Computed values

rVV10 predicts that V₃ReS₆Se₂ [#44] has a net magnetization of 0.15 μB/atom.

PBEsol predicts that Mn2Al3Ga3 [C222] (-1.2% biaxial strain in the (001) plane) has a net magnetization of 0.45 μB/atom.